{"formula": "tetragonal Co2RhNb", "sg": "P4/mmm", "xc": "DFT-PBEsol", "direction-averaged ρλ [10⁻¹⁶ Ω m²]": 9.092, "resistivity–mean free path product in the basal plane [10⁻¹⁶ Ω m²]": 9.313, "ρ_0 × λ (∥ c) [10⁻¹⁶ Ω m²]": 8.679, "polycrystalline Poisson's ratio ν (Hill average)": 0.264, "isotropic aggregate V_P [km/s]": 6.696, "polycrystalline shear wave velocity [km/s]": 3.791}
{"formula": "monoclinic TaGaBaO5", "sg": "C2/c", "xc": "DFT-r2SCAN", "a-axis lattice constant [Å]": 7.081, "unit-cell parameter b [Å]": 9.457, "c-axis length [Å]": 7.555, "theoretical density [g/cm3]": 6.719, "mean nearest-neighbour distance [Å]": 1.978, "β (conventional cell) [°]": 113.9}
{"formula": "monoclinic CaOF", "sg": "C2/m", "xc": "DFT-PBEsol", "Voigt–Reuss–Hill shear modulus [GPa]": 43.44, "Young's modulus E in the Hill approximation [GPa]": 112.7, "polycrystalline Poisson's ratio ν (Hill average)": 0.297, "isotropic aggregate V_P [km/s]": 6.846, "polycrystalline shear wave velocity [km/s]": 3.678}
{"formula": "rhombohedral ordered In0.25Al0.75Sb", "sg": "R3m", "case": "with the lattice vectors of GaAl3Sb4", "xc": "DFT-PBEsol", "calculated bandgap energy [eV]": 0.78}